PbCdSe2 (P-4m2) was studied in MN15-L, where its theoretical E<sub>g</sub> equals 0.80 eV.